DFT results

Q: What does r2SCAN+rVV10 give for a neutral vacancy on the Ta sublattice (next to 1 Ta, 3 Ti and 12 V) in V8Ta3Ti (#156) (36-atom supercell, referenced to the pure elements)?
A: The formation energy is 5.7 eV.

Task: estimate the hybrid DFT (HSE06) result for Ga substituting for Si in CaRuPtSi2 (I-4m2) (1 in 10).
Answer: DOS within ~0.4 eV of EF 0.269 states/eV per atom

Q: What does PET-OMat-S (machine-learned potential) give for a substitutional Pt impurity at the Cu site in Al2CuPd (#123) (site fraction 1/8)?
A: The ΔE_sub is -1.6 eV.

Task: estimate the r2SCAN+rVV10 result for neutral antisite Pt on the Mn sublattice in Cu5Pt2Mn (#55) (32-atom supercell, referenced to the pure elements) (remark: doubtful: it includes the strain energy of another functional's geometry).
Answer: formation energy 0.8 eV